DFT results

initially bare amorphous Al2O3, after adsorbing 7.2 HCl per nm², 1.11 nm² cell
functional: r2SCAN+rVV10
remark: a rebuilt layer, which a real surface needn't reach; from a provisional projection; one patch of a glass that a learned potential made
average ICOHP per intact Al–O backbond prior to modification, for raised surface Al coordinated to 2 added Cl: -6.46 eV
avg. intact Al-O back-bond ICOHP (after modification, lifted surface Al bonded to 2 added Cl): -4.95 eV

α-quartz SiO2(0001) slab with 9.7 F per nm², in which 0.7 O per nm² had each been exchanged for 2 F, 1.44 nm^2 surface supercell
functional: r2SCAN+rVV10
remark: from a provisional projection
initial-state average ICOHP of the back bonds to O left unbroken, for surface Si that gains 1 added F neighbors: -9.15 eV
⟨ICOHP⟩ of intact Si–O backbonds, after modification, surface Si with 1 added F: -9.26 eV

originally bare MgO(100) in which 5.7 O per nm² were replaced by 2 Br apiece, 1.41 nm^2 surface supercell
functional: r2SCAN+rVV10
remark: a rebuilt layer, which a real surface needn't reach; from a provisional projection
average ICOHP per intact Mg–O backbond prior to modification, for raised surface Mg coordinated to 5 added Br: -1.41 eV
avg. intact Mg-O back-bond ICOHP (after modification, lifted surface Mg bonded to 5 added Br): -1.32 eV